Calculated properties

## gaseous AlCl2(OCH2CF3), name: dichloro(2,2,2-trifluoroethoxo)aluminium
binary-encounter-Bethe (BEB) theory on Hartree-Fock orbitals with an ωB97M-V threshold results
remark: not checked against measurements
maximum total electron ionization cross section σ_max: 15.2 Å²
energy of the electron-impact ionisation cross-section maximum: 88 eV

## diamond-cubic Ge, vacancy (V_Ge), at the measured lattice, charge -1, spin 1/2, about Cs symmetry, nucleus: Ge with 3 Ge at 2.51 to 2.53 Å, 3.35 Å from the atom with the most spin
r2SCAN on HSE06 geometries results
remark: probably depends on the cell's size; sensitive to the k-mesh
Voronoi atomic spin population ρ: 0.009 electrons